SevenNet-0 (machine-learned potential) gives cubic Pb2FeZrO6 (space group Fm-3m) an elastic stiffness constant C11 of 75.80 GPa, an elastic stiffness constant C12 of 125.4 GPa and an elastic stiffness constant C44 of 42.73 GPa.